rVV10 run on GeSc2Se2Te2 (space group R3m), +3% biaxial strain in the (0001) plane, other dimensions held (remark: doubtful) finished: strain-induced change in total energy = 15.05 meV/atom
MACE-MPA-0 (machine-learned potential) run on SnTiS4, 2D form, in-plane strain: +2%, biaxial finished: strain-induced change in total energy = 7.313 meV/atom, average in-plane stress (tensile positive) = 1.500 N/m
PET-OMat-S (machine-learned potential) run on tetragonal CuMg4O5 (space group I4/mmm), +2% biaxial strain in (001), no Poisson relaxation finished: strain-induced change in total energy = 7.881 meV/atom, average in-plane stress (σxx + σyy)/2 (tensile > 0) = 6.209 GPa
PBE run on Pb6S3SeTe2 (space group C2/m), -0.8% uniaxial strain along [100] finished: strain-induced change in total energy = 0.279 meV/atom, σ (uniaxial, tension positive) = -0.366 GPa
revPBE run on gallium(III) antimonide, +1.6% biaxial strain parallel to (110) finished: strain-induced change in total energy = 3.834 meV/atom
PET-MAD-S 1.6 (machine-learned potential) run on tetragonal ordered W0.5Mo0.5O3 (space group P4/n), -1.2% biaxial strain parallel to (001) finished: strain-induced change in total energy = 2.358 meV/atom, average in-plane stress (σxx + σyy)/2 (tensile > 0) = -2.383 GPa
CHGNet 0.3.0 (machine-learned potential) run on lacunar spinel GaV4S8 (space group F-43m), +1.2% [001] uniaxial strain finished: strain-induced change in total energy = 0.295 meV/atom, σ (uniaxial, tension positive) = 0.406 GPa
PET-OMAD-S (machine-learned potential) run on cubic ordered Si0.125Ge0.875 (space group P-43m), -0.8% biaxial strain parallel to (111) finished: strain-induced change in total energy = 1.341 meV/atom, average in-plane stress (σxx + σyy)/2 (tensile > 0) = -1.233 GPa
PBE run on monoclinic Y2GeSnO7 (space group Cm), -0.75% biaxial strain parallel to (010) finished: strain-induced change in total energy = 0.855 meV/atom, average in-plane stress (σxx + σyy)/2 (tensile > 0) = -1.182 GPa
PBE run on zinc blende beryllium selenide, sheared by +4.5% between the [110] and [001] axes finished: strain-induced change in total energy = 7.280 meV/atom, σ_shear = 2.989 GPa
r²SCAN run on trigonal ordered MgS0.5Se0.375Te0.125 (space group P3m1), +1.5% biaxial strain parallel to (0001) finished: strain-induced change in total energy = 3.153 meV/atom, average in-plane stress (σxx + σyy)/2 (tensile > 0) = 1.374 GPa
EAM (force field) run on hcp elemental iron (space group P63/mmc), +0.75% biaxial strain parallel to (10-10) finished: strain-induced change in total energy = 0.777 meV/atom, average in-plane stress (σxx + σyy)/2 (tensile > 0) = 1.368 GPa
revPBE run on vanadium(IV) sulfide, 2D form, ΔL/L0 = +3% along the in-plane direction orthogonal to a shortest lattice vector, other dimensions clamped (remark: doubtful) finished: strain-induced change in total energy = 7.062 meV/atom
PET-OMAD-S (machine-learned potential) run on orthorhombic ordered Sn0.3Ge0.3Si0.4 (space group Imm2), +3.6% biaxial strain in (100), no Poisson relaxation finished: strain-induced change in total energy = 27.20 meV/atom, average in-plane stress (σxx + σyy)/2 (tensile > 0) = 4.537 GPa
PBE+D3(BJ) run on ZrGeTe (space group P4/nmm), +2.4% uniaxial strain along [001], other dimensions held finished: strain-induced change in total energy = 3.925 meV/atom, σ (uniaxial, tension positive) = 2.742 GPa
PBEsol run on monoclinic ordered In0.75Ga0.25P0.5As0.5 (space group Cm), +1.5% biaxial strain parallel to (001) finished: strain-induced change in total energy = 3.363 meV/atom, average in-plane stress (σxx + σyy)/2 (tensile > 0) = 1.503 GPa